Calculated properties

formula, symmetry, case, theory, remark, result
amorphous gallium-zinc oxide (2:1 Ga:Zn), -, "H atom (neighbours Ga at 1.56 Å (which has 3 O), Ga at 2.05 Å (3 O); nearest O at 2.45 and 2.63 Å) at an O vacancy holding one H (charge -1; as H on metal; the missing O was bonded to 3 Ga; nearest metals Ga at 1.5 Å, Ga at 1.7 Å, Ga at 2.1 Å, Zn at 3.6 Å and Ga at 3.6 Å)", LAK on r²SCAN geometries, "such values missed their lab check, which had only other elements; a learned potential made the glass; metals trap two of the electrons", ²H quadrupolar coupling constant (C_Q) 0.087 MHz; quadrupole asymmetry parameter η 0.15
polar orthorhombic (Pca21) ZrO2 with Ge on 3.12% of the cation sites and Sn on 3.12% of the cation sites, -, "fully relaxed, one Zr30GeSnO64 SQS, uniform switching through the tetragonal P4_2/nmc structure", LDA, not checked against measurements, "ferroelectric switching barrier 26.0 meV per formula unit; ΔE(reversed − initial), same dopant site occupancy 3.5 meV per formula unit; Ps = ΔP/2 along the c axis 51.6 μC/cm²"
second transition state in the aqueous cleavage of the Hf-O bond of HfF3-OSi(OH)3 (a cluster model of a silicate of Hf) by H2O2 (keeping its O-O bond), -, "3 further explicit waters, etchant at 1 mol/L, a path on which the metal first binds the new group; at this point: 2 H transfers", ωB97M-V/SMD//B3LYP-D4, -, WBI(Hf–O_leaving) 0.57
short-circuited Mo(110)/wurtzite Al0.67Sc0.33N(0001)/Mo(110) capacitor, -, "8 cation planes thick, ordered alloy with zigzag chains of the rarer cation, bcc Mo strained to fit the film, abrupt single-domain model, with 1/3 N added for each outermost cation at its top interface, polarized toward the top interface", HSE06 band edges on the r²SCAN+rVV10 line-up, this method missed its lab check, EC − EF at the interface that the polarisation points away from 1.39 eV; Schottky barrier for electrons ΦBn (P toward the contact) 1.91 eV; p-type Schottky barrier with polarisation pointing away from the interface 2.88 eV; EF − EV at the interface that the polarisation points towards 2.35 eV
HF/H3O⁺ cleavage of the Si–H bond of the silicon model cluster Si(SiH3)(OH)2–H in water, -, "1 M pre-complexed etchant, +3 explicit H2O, associative route", PBE0-D3(BJ)/SMD//B3LYP-D4, this method missed its lab check, "Gibbs free energy of the reactant complex relative to the separated reactants at 25 °C 16.3 kJ mol⁻¹; Gibbs activation energy ΔG‡ of TS1 measured from the separate reactants (3 H transfers with formation of the Si-F bond, 25 °C) 51.7 kJ mol⁻¹; G(adduct intermediate) − G(separated reactants) at 25 °C 12.1 kJ mol⁻¹; Gibbs energy ΔG of the second TS (silicon–hydrogen bond cleavage and 2 hydrogen transfers) relative to the separate reactants at 25 °C 62.2 kJ mol⁻¹; relative Gibbs energy of the post-reaction complex (25 °C, separated reactants as zero) -79.9 kJ mol⁻¹"
RhAl, #221, under [111] uniaxial tensile stress, r²SCAN, past the first instability in r2SCAN, length of the most stretched Rh–Al bond at 17.5% tensile strain 3.029 Å; length of the most stretched Rh–Al bond at 20% tensile strain 3.093 Å; length of the most stretched Rh–Al bond at 22.5% tensile strain 3.158 Å; length of the most stretched Rh–Al bond at 25% tensile strain 3.222 Å; length of the most stretched Rh–Al bond at 27.5% tensile strain 3.287 Å; length of the most stretched Rh–Al bond at 30% tensile strain 3.351 Å
Mo, Im-3m, "Mn-H pair (Mn on Mo's site and interstitial H), 108-site supercell, 2.80 Å apart, sharing 2 host neighbours, H beside 4 Mo", r²SCAN, -, V_rel(pair) − ΣV_rel(isolated defects) 0.2 Å³; largest displacement among the host lattice atoms 0.09 Å; QTAIM atomic charge q(Mn) 0.28 e; minimum Mn-Mo distance 2.74 Å; distance of the manganese atom from its nominal lattice position 0.02 Å; QTAIM atomic charge q(H) -0.54 e
cubic diamond (C), -, "beryllium–oxygen defect pair (Be_C–O_C), Q = -1, S = 1/2, point group ~Cs", PBEsol on HSE06 geometries, -, total beryllium spin population 0.00 electrons; total carbon spin population 0.90 electrons; total oxygen spin population 0.10 electrons
gaseous WSCl4, -, name: tetrachlorosulfidotungsten, binary-encounter-Bethe (BEB) theory on G0W0 levels//ωB97X-D3(BJ), not checked against measurements, Maxwellian EII rate coefficient at kT_e = 2 eV 4.5e-16 m³/s; Maxwellian EII rate coefficient at kT_e = 3 eV 4.3e-15 m³/s; Maxwellian EII rate coefficient at kT_e = 5 eV 3.1e-14 m³/s; Maxwellian EII rate coefficient at kT_e = 10 eV 1.6e-13 m³/s
"substitutionally Al-doped MgZnO2 (Pmc21, 6.25% of Mg sites, 1.3×10²¹ cm⁻³)", -, "chemically ordered alloy, periodic neutral impurities, r2SCAN lattice of the undoped host", r²SCAN, not checked against measurements, spin-orbit-induced change in the band-filling energy EF − Ec of the undoped host at equivalent rigid-band electron doping 0.000 eV
β-Si3N4(0001) with 6.0 NH2 and 6.0 NH per nm², -, "band of the antisymmetric Si-N stretch of NH bonded to two Si (one mode per cell) at the reacting site after the step N-H* + Hf(NMe2)4 → N-Hf(NMe2)3* + HNMe2, 1.5 nm² cell", r²SCAN+rVV10, not checked against measurements; the product may have lower forms, infrared band strength per cell for out-of-plane polarisation 0.1 km/mol
GaN, -, "gold atom occupying a gallium lattice site, charge -1, spin 1/2, about C3v symmetry, nucleus: N with 3 Ga at 1.92 Å and 1 Au at 2.15 Å, 2.15 Å from the atom with the most spin", r²SCAN on HSE06 geometries, -, ¹⁴N nuclear quadrupole coupling constant 1.99 MHz; spin-up minus spin-down electron count in the atom's Voronoi cell 0.309 electrons
O-vacancy defect near the interface between HfO2 and Si(001), -, "2.7 Å into the amorphous HfO2 from interface 1, the upper (001) face of Si against HfO2, total charge +2, reaction: H in the O vacancy + H on a nearby anion → the vacancy + H2", HISS + transition-state theory with a kT/h prefactor, one path at one site in one model; the vacancy has moved by the end; not checked against measurements, "log10 of the backward rate constant in s⁻¹, including ZPE correction, at 125 °C -8.7; log10 of the backward rate constant in s⁻¹, including ZPE correction, at 400 °C 0.4"
H_i near the a-HfO2/a-Al2O3 interface, -, "on the a-HfO2 side, 2.7 Å from interface 1, bonds: 1 O at charge +1, 2 Hf at charge -1, Fermi level at the valence band maximum of a-HfO2, chemical potential from H2 molecules", r²SCAN, one site in one model; not checked against measurements, formation energy for a defect charge of -1 3.16 eV
NiAl, #221, "calcium impurity atoms dissolved, chemical potentials bounded by the elemental phases or spontaneous vacancy formation, competing compounds not considered", RPBE on r²SCAN geometries, the same calculation in r2SCAN missed its lab check; may not be converged with the cell's size; this route is in doubt, "equilibrium activation energy Q for diffusion via Ni vacancies in the Ni-rich limit, measured from its lowest-energy site 5.78 eV; Al-rich equilibrium activation enthalpy of diffusion via V_Ni, with its most stable site as the zero of energy 2.65 eV"
amorphous gallium-zinc oxide (1:2 Ga:Zn), -, "Zn atom (bonded to 5 O; 3.04 Å from the defect) at interstitial H (charge -1; as a hydroxyl; nearest metals Zn at 2.5 Å, Ga at 2.5 Å, Zn at 2.6 Å, Zn at 2.7 Å and Zn at 3.0 Å)", LAK on r²SCAN geometries, "such values missed their lab check; a learned potential made the glass; metals trap two of the electrons, and in HSE06 such forms are almost never as stable as charge +1; includes a lasting rearrangement of the glass", ⁶⁷Zn C_Q 21.7 MHz